ordered Ge0.25Si0.75 (P-4m2), Cd substitutional on Si, ordered alloy, Wyckoff position 2g with 2 Si and 2 Ge neighbors at an average distance of 2.38 Å; r2SCAN (remark: may be far off, from a poor partition); Bader charge of the Cd atom (defect charge -1): 0.07 e; Bader charge of the Cd atom (defect charge -2): 0.06 e
Aurivillius-phase strontium bismuth tantalate (Cmc2_1), Cd substitutional on Bi; r2SCAN (remark: this charge state isn't settled); Bader charge of the Cd atom (defect charge +1): 1.38 e; Bader charge of the Cd atom (defect charge -1): 1.37 e